Relaxed structures from a DFT study of a Ga vacancy near the interface of SiO2 on the polar faces of GaN

They can include metastable forms and reference structures, such as a clean host or a free molecule. Learned potentials proposed many of the starting structures, and made any amorphous part.

A periodic cell (Ga157H12N150O146Si66, charge -3), relaxed in HSE06:
531
Lattice="11.0371 11.4701 0 -11.9201 11.4701 0 0.483 -0.349 25.1699" pbc="T T T"
N 2.287 8.87 0.4
N -3.018 7.237 0.519
N -9.175 8.879 0.459
N -3.444 18.702 0.499
N -6.879 11.147 0.626
N 4.615 11.165 0.559
N -2.088 4.215 0.71
N 3.226 5.769 0.693
N 0.126 6.509 0.726
N -6.064 8.044 0.709
N 5.419 8.056 0.666
N -2.532 15.68 0.703
N -5.655 16.384 0.719
N 2.786 17.23 0.732
N -0.321 17.978 0.742
N -0.759 9.594 0.84
N 7.723 10.407 0.812
N 5.809 16.38 0.754
N -1.21 21.067 0.849
N -1.156 1.219 0.921
N 1.027 3.503 0.867
N -3.753 10.38 0.856
N 1.464 11.948 0.86
N -10.02 11.963 0.869
N -1.599 12.684 0.929
N -4.717 13.428 0.918
N 6.765 13.431 0.898
N 0.575 14.963 0.871
N -7.794 14.233 0.986
N 3.674 14.214 0.975
Ga -7.405 9.384 1.237
Ga 4.082 9.389 1.231
Ga -3.458 5.459 1.271
Ga 1.906 7.095 1.266
Ga -1.207 7.767 1.265
Ga -4.273 8.577 1.341
Ga -10.457 10.123 1.342
Ga -3.906 16.946 1.273
Ga 1.437 18.558 1.284
Ga -1.683 19.238 1.291
Ga -2.496 2.459 1.447
Ga -0.341 4.77 1.376
Ga 5.012 6.262 1.418
Ga 7.182 8.585 1.385
Ga 1.058 10.1 1.352
Ga -5.153 11.622 1.405
Ga 6.319 11.606 1.387
Ga -8.19 12.401 1.374
Ga 3.303 12.357 1.381
Ga -0.798 16.234 1.382
Ga 4.561 17.699 1.383
Ga 0.57 1.742 1.515
Ga 2.788 4.054 1.466
Ga -2.012 10.912 1.509
Ga 9.434 10.913 1.518
Ga 0.138 13.19 1.516
Ga -2.937 13.936 1.453
Ga 5.443 14.677 1.531
Ga 2.33 15.485 1.452
Ga -6.026 14.722 1.554
N 3.91 9.525 3.079
N 1.897 7.071 3.241
N 7.394 8.611 3.215
N -7.379 9.348 3.234
N -0.332 4.754 3.332
N -3.414 5.526 3.26
N 4.962 6.109 3.252
N -6.479 6.287 3.323
N -1.229 7.8 3.251
N -4.282 8.56 3.29
N -10.446 10.102 3.3
N 0.979 10.097 3.3
N 6.321 11.627 3.339
N -8.23 12.392 3.348
N 3.246 12.432 3.348
N -0.757 16.213 3.339
N -3.835 16.982 3.257
N 1.48 18.546 3.261
N -1.614 19.255 3.268
N 0.59 1.712 3.432
N -2.52 2.474 3.396
N 2.75 3.993 3.39
N -2.07 10.872 3.43
N 9.443 10.903 3.435
N -5.158 11.606 3.361
N 0.154 13.171 3.434
N -2.949 13.929 3.404
N 5.442 14.698 3.442
N 2.334 15.492 3.384
N -6.017 14.659 3.459
Ga 3.28 5.83 3.931
Ga 0.146 6.557 3.897
Ga -2.961 7.285 3.939
Ga -6.057 8.079 3.927
Ga -9.125 8.845 3.935
Ga 2.405 8.844 3.895
Ga 7.621 10.292 3.949
Ga 4.551 11.048 3.921
Ga -0.303 18.016 3.911
Ga -3.438 18.778 3.922
Ga -1.192 21.033 3.942
Ga -1.181 1.203 4.023
Ga 1.01 3.507 4.002
Ga -2.096 4.269 3.963
Ga -5.151 5.023 3.981
Ga -0.74 9.567 3.952
Ga -3.838 10.339 3.981
Ga -6.926 11.114 3.965
Ga -10.001 11.886 3.963
Ga 1.498 11.856 3.952
Ga -1.618 12.664 4.027
Ga -4.712 13.394 4.019
Ga 6.755 13.382 4.004
Ga -7.814 14.207 3.994
Ga 3.655 14.184 3.999
Ga 0.569 14.965 4.003
Ga -2.544 15.743 3.969
Ga -5.618 16.54 3.967
Ga 2.787 17.277 3.953
N 1.01 3.49 5.942
N -2.098 4.272 5.919
N -5.16 5.031 5.932
N 3.241 5.785 5.893
N 0.14 6.551 5.876
N -2.964 7.298 5.906
N -6.039 8.076 5.903
N -9.111 8.847 5.902
N 2.36 8.852 5.88
N -0.731 9.58 5.91
N -3.83 10.341 5.939
N 7.655 10.355 5.921
N -6.916 11.111 5.934
N 4.559 11.115 5.909
N -10.006 11.886 5.922
N 1.468 11.874 5.918
N 6.75 13.412 5.947
N 0.572 14.956 5.942
N -2.529 15.73 5.929
N -5.588 16.483 5.934
N 2.802 17.271 5.903
N -0.291 18.017 5.891
N -3.382 18.763 5.912
N -1.158 21.054 5.912
N -1.174 1.202 5.976
N -1.617 12.651 5.979
N -4.719 13.399 5.962
N -7.816 14.19 5.956
N 3.658 14.197 5.952
N 5.446 8.067 6.162
Ga -2.527 2.476 6.533
Ga 2.78 4.034 6.529
Ga -0.317 4.767 6.513
Ga 5.013 6.316 6.535
Ga 1.94 7.066 6.482
Ga -1.192 7.811 6.529
Ga 7.18 8.563 6.525
Ga 4.148 9.311 6.529
Ga -10.446 10.111 6.544
Ga 1.039 10.09 6.54
Ga 9.412 10.853 6.516
Ga 6.324 11.606 6.539
Ga -8.246 12.401 6.539
Ga 3.238 12.377 6.517
Ga -2.958 13.942 6.546
Ga -6.032 14.72 6.548
Ga 5.438 14.707 6.545
Ga 2.336 15.492 6.532
Ga -0.762 16.234 6.524
Ga 1.47 18.532 6.519
Ga -1.641 19.281 6.532
Ga 0.608 1.703 6.558
Ga -3.411 5.532 6.59
Ga -6.479 6.297 6.569
Ga -4.276 8.568 6.571
Ga -7.352 9.335 6.571
Ga -2.05 10.842 6.551
Ga -5.146 11.622 6.571
Ga 0.17 13.155 6.554
Ga -3.857 17.009 6.581
N 1.946 7.062 8.425
N 0.63 1.7 8.536
N -2.537 2.479 8.472
N 2.755 4.034 8.48
N -0.33 4.749 8.463
N -6.473 6.297 8.537
N -1.207 7.816 8.487
N -4.267 8.572 8.541
N -10.425 10.127 8.522
N 1.024 10.105 8.528
N -2.034 10.832 8.508
N 9.445 10.867 8.478
N -5.132 11.622 8.531
N 6.344 11.637 8.512
N -8.244 12.402 8.497
N 3.226 12.404 8.481
N 0.184 13.154 8.53
N -2.964 13.928 8.485
N -6.033 14.708 8.513
N 5.43 14.724 8.499
N 2.319 15.517 8.469
N -0.761 16.224 8.474
N 1.485 18.536 8.463
N -1.627 19.299 8.518
N -3.432 5.529 8.562
N 5.014 6.251 8.561
N 7.251 8.595 8.553
N -7.336 9.332 8.554
N 4.118 9.36 8.586
N -3.855 16.99 8.566
Ga -1.194 1.206 9.016
Ga 0.181 6.55 8.986
Ga -1.632 12.649 9.041
Ga -7.833 14.231 9.046
Ga 3.634 14.22 9.033
Ga -0.277 18.008 9.047
Ga 1.014 3.52 9.121
Ga -2.088 4.242 9.124
Ga 5.481 8.045 9.088
Ga 2.345 8.814 9.123
Ga -6.91 11.155 9.11
Ga 4.568 11.159 9.096
Ga -4.725 13.429 9.142
Ga 6.742 13.434 9.121
Ga 0.576 14.977 9.104
Ga -2.521 15.7 9.134
Ga 1.905 20.292 9.138
Ga -1.152 21.091 9.123
Ga 3.248 5.799 9.162
Ga -2.95 7.302 9.194
Ga -6.002 8.045 9.207
Ga -0.715 9.562 9.19
Ga -3.79 10.354 9.173
Ga 7.688 10.366 9.152
Ga -9.971 11.89 9.18
Ga 1.507 11.862 9.164
Ga -5.626 16.473 9.244
Ga 5.838 16.476 9.234
Ga 2.792 17.271 9.171
Ga -3.411 18.776 9.166
N -1.192 1.23 10.921
N 0.237 6.547 10.858
N -7.886 14.263 10.937
N 3.576 14.251 10.919
N -1.616 12.648 10.954
N -0.274 18.018 10.965
N 0.951 3.514 11.141
N -2.102 4.221 11.069
N 3.258 5.796 11.095
N -9.103 8.833 11.089
N 2.378 8.819 11.081
N -3.728 10.375 11.117
N 7.755 10.405 11.106
N -6.93 11.173 11.085
N 4.556 11.181 11.08
N -4.751 13.424 11.102
N 6.709 13.448 11.08
N 0.534 14.958 11.083
N -2.522 15.655 11.065
N 2.783 17.278 11.095
N -1.097 21.07 11.138
N -2.958 7.285 11.181
N -5.99 8.069 11.235
N 5.507 8.069 11.194
N -0.67 9.49 11.203
N -3.396 18.772 11.186
N -9.95 11.917 11.277
N 1.529 11.881 11.267
N -5.646 16.447 11.281
N 5.782 16.452 11.257
Ga 4.151 9.356 11.376
Ga 0.121 13.143 11.444
Ga -1.594 19.264 11.415
Ga 0.534 1.688 11.492
Ga -7.341 9.368 11.455
Ga -0.357 4.879 11.581
Ga -1.114 7.626 11.64
Ga -1.931 10.878 11.722
Ga 9.529 10.944 11.685
Ga -5.107 11.63 11.711
Ga 6.365 11.648 11.693
Ga 3.34 12.535 11.711
Ga -8.127 12.553 11.72
Ga -2.952 13.875 11.717
Ga 8.503 13.905 11.686
Ga -6.15 14.613 11.711
Ga 5.297 14.606 11.7
Ga 2.31 15.498 11.749
Ga -0.78 16.266 11.653
Ga 2.765 4.042 11.765
Ga -3.445 5.464 11.763
Ga 1.918 7.024 11.769
Ga -3.828 16.926 11.773
Ga 1.447 18.504 11.81
Ga 4.95 6.305 11.934
Ga -4.201 8.635 11.889
Ga 7.257 8.658 11.867
Ga 1.093 10.036 11.903
Ga -10.38 10.08 11.9
Ga 4.467 17.759 11.964
O -0.84 6.04 13.056
O -7.014 13.507 13.191
O 4.403 13.517 13.187
H 2.719 3.909 13.292
H 1.69 6.915 13.28
O -1.204 11.415 13.336
O 10.322 11.531 13.272
H 2.28 15.398 13.275
H 1.277 18.445 13.322
O -5.374 11.201 13.421
O 6.144 11.312 13.428
O 8.478 13.41 13.428
O -0.848 16.794 13.38
O -2.97 13.368 13.46
O -3.52 16.736 13.526
O -3.279 5.264 13.551
O 1.417 9.688 13.648
O 0.972 21.172 13.641
O -4.076 8.924 13.692
O 7.386 8.986 13.664
O 4.786 6.374 13.773
O 4.286 17.825 13.795
Si -1.86 5.549 14.232
Si -2.192 12.245 14.326
Si 9.3 12.313 14.278
Si -2.133 16.788 14.327
Si -4.515 10.299 14.437
Si 6.984 10.367 14.414
Si -6.941 13.843 14.8
Si 4.439 13.869 14.793
O -1.306 4.22 14.941
Si -9.173 9.444 14.939
Si 2.315 9.438 14.94
O 8.319 11.179 14.909
O -5.787 14.997 14.903
O 5.544 15.075 14.883
O 3.144 8.05 14.951
O -8.05 10.623 14.97
O 3.424 10.631 14.979
O -3.22 11.148 14.955
O 2.673 19.513 14.97
Si 3.932 6.646 15.111
Si 3.416 18.086 15.131
O 2.82 5.454 15.317
O -1.889 6.777 15.287
O 2.977 14.349 15.291
O -8.384 14.368 15.304
O -2.04 15.524 15.316
O 2.287 16.907 15.311
O -2.155 18.13 15.274
O -0.887 1.631 15.417
O -1.337 12.98 15.5
O 0.994 3.446 15.675
O -5.537 10.106 15.694
O 5.967 10.181 15.678
O -6.536 12.59 15.724
O 4.892 12.638 15.726
O 0.441 14.902 15.767
Si -0.579 3.145 15.898
Si 2.503 3.985 15.91
Si 1.959 15.443 15.924
O -4.164 5.795 16.022
Si -6.844 11.017 15.979
Si 4.633 11.051 15.972
O -4.462 17.165 16.029
Si -1.097 14.477 16.072
Si -5.096 15.665 16.212
Si 6.297 15.734 16.157
O 1.437 9.484 16.285
O 1.002 20.986 16.285
Si -3.007 6.885 16.434
Si -3.295 18.264 16.404
O 4.808 6.732 16.518
O -6.76 6.677 16.551
O 8.245 8.37 16.605
O -3.354 8.456 16.671
O 7.448 14.726 16.657
O -1.059 9.82 16.876
O -4.077 14.6 16.861
O -1.475 21.328 16.878
O 5.174 15.832 17.324
O -6.302 15.856 17.282
O -1.146 3.275 17.432
O 2.639 4.056 17.495
Si 0.422 9.545 17.507
Si 8.966 9.548 17.467
Si -2.535 9.591 17.507
O -7.33 10.77 17.498
O 4.157 10.782 17.491
O 2.18 15.536 17.5
Si -0.002 21.039 17.515
O -1.589 14.522 17.638
O 7.989 10.822 17.666
Si 5.285 5.877 17.831
O -3.448 10.904 17.751
O -2.407 6.392 17.851
Si 4.795 17.317 17.868
O -2.762 17.822 17.869
Si -2.678 3.123 17.998
Si -3.135 14.528 18.181
O 0.473 8.137 18.329
O 0.046 19.627 18.325
O -10.589 10.781 18.51
O 0.85 10.768 18.497
O -4.904 6.341 18.697
O 6.625 6.35 18.66
O 8.096 13.188 18.731
Si 2.748 4.818 18.895
O 4.073 5.758 18.893
Si 2.261 16.278 18.911
O 3.601 17.198 18.944
O -2.173 9.109 19.015
O 9.316 9.117 18.994
Si -7.123 11.239 19.032
Si 4.373 11.259 19.022
Si 7.504 11.699 18.952
O -3.444 13.189 19.012
O -3.134 4.271 19.062
O 1.457 5.759 19.142
Si -3.365 5.881 19.054
Si -3.99 11.679 19.083
O 5.918 11.702 19.133
O 0.981 17.237 19.15
Si -3.765 17.367 19.062
O -5.577 11.637 19.195
O -3.546 15.761 19.16
O -7.976 12.595 19.276
O 3.497 12.6 19.276
Si 0.974 7.238 19.585
Si 0.516 18.723 19.588
O 2.859 3.611 19.943
O -7.546 10.006 20.011
O 3.957 10.021 20.003
Si -10.774 11.286 20.048
Si 0.689 11.268 20.039
O 2.356 15.067 19.951
O 2.26 7.968 20.227
O 1.805 19.434 20.25
O 1.625 1.34 20.312
Si 9.387 10.053 20.322
O 8.096 11.017 20.301
O 1.166 12.791 20.306
Si -8.825 13.531 20.299
Si 2.63 13.521 20.298
O -2.878 6.527 20.444
Si -2.091 10.015 20.362
O -3.413 10.931 20.404
O -0.861 11.057 20.426
O 10.63 11.081 20.403
O -3.328 18.06 20.442
O -0.255 7.026 20.641
O -0.709 18.544 20.645
Si 2.818 9.315 20.936
Si -8.678 9.312 20.951
O -9.905 10.361 21.037
O 1.58 10.351 21.009
Si -1.712 7.275 21.292
Si -2.167 18.798 21.297
O -2.432 20.39 21.446
O -1.968 8.864 21.464
O -7.974 13.639 21.658
O 3.493 13.65 21.65
O 4.901 11.525 22.337
O -6.583 11.517 22.364
O -8.265 8.903 22.465
O 3.205 8.905 22.453
O -1.854 6.72 22.823
Si -7.088 12.965 22.817
Si 4.38 12.957 22.801
O -2.272 18.221 22.819
O -5.755 8.984 23.433
O 5.741 8.975 23.371
O 4.925 4.487 23.486
O 2.347 5.09 23.529
O 1.082 7.679 23.506
O 5.59 13.745 23.539
O 4.492 15.993 23.508
O -0.85 16.083 23.549
O 0.675 19.141 23.549
O -1.662 2.26 23.619
O -0.414 4.627 23.552
O 6.996 6.593 23.649
O -5.873 13.733 23.555
O -2.104 13.717 23.62
O -3.546 15.864 23.601
O 1.896 16.553 23.573
O -3.114 4.416 23.651
O -4.505 6.594 23.673
O 7.373 11.243 23.742
O 1.134 1.2 23.751
O 4.304 6.929 23.779
O -3.141 8.658 23.826
Si 2.268 8.713 23.794
O 8.354 8.67 23.801
O 1.664 10.234 23.849
Ga -5.872 10.726 23.81
O -1.566 10.675 23.837
Ga 5.628 10.713 23.775
O 9.931 10.68 23.818
O -4.126 11.234 23.82
O 0.69 12.675 23.764
O 3.836 18.413 23.832
Si 1.85 20.183 23.812
Ga 0.786 5.92 23.944
O -9.789 10.229 23.883
O 3.252 12.545 23.947
Si -2.952 7.073 23.956
O -8.217 12.544 23.968
Ga -5.31 15.509 23.975
Ga 6.162 15.488 23.978
Ga 0.322 17.386 23.963
Si -3.382 18.56 23.956
Ga -0.611 0.912 24.127
Si -1.674 3.793 24.061
Si 3.796 5.412 24.085
Si -5.74 7.586 24.114
Si 5.753 7.589 24.09
Ga -1.051 12.38 24.132
Si -2.122 15.256 24.051
Si 3.343 16.883 24.11
Si 8.459 10.2 24.234
Si -3.025 10.188 24.263
Si -9.592 11.775 24.287
Si 1.886 11.765 24.28
H 1.523 3.102 25.017
H -0.326 9.363 24.995
H 7.224 13.042 25.044
H 1.066 14.553 25.021
H -0.792 20.837 25.005
H -4.262 13.054 25.065
H -7.232 13.91 25.143
H 4.223 13.873 25.131
